DFT results

## O at the Σ9 (111)/($\bar{1}$$\bar{1}$5)[1$\bar{1}$0] ATGB of fcc Cu, preferred segregation site, areal solute density 1/1.00 nm⁻²
r2SCAN results
shortest O-Cu distance from the solute: 1.94 Å
q$_{Bader}$ of the O solute: -1.12 e
Voronoi volume of the O solute: 9.1 Å3